compound	method	remark	result
Zr80B20 glass (at.%)	r2SCAN	a learned potential made the glass; this method failed its lab check	total thermal conductivity κ_tot at room temperature 4.92 W m⁻¹ K⁻¹; κ_e at room temperature 4.34 W m⁻¹ K⁻¹; phonon contribution to the thermal conductivity at room temperature 0.58 W m⁻¹ K⁻¹
amorphous Ge25As14Se61	r²SCAN+rVV10	a learned potential made the glass	harmonic specific heat at 100 K 0.218 kJ/(kg K); harmonic specific heat at 150 K 0.264 kJ/(kg K); harmonic specific heat at 200 K 0.287 kJ/(kg K); harmonic specific heat at 250 K 0.299 kJ/(kg K); harmonic specific heat at room temperature 0.306 kJ/(kg K); harmonic specific heat at 400 K 0.314 kJ/(kg K)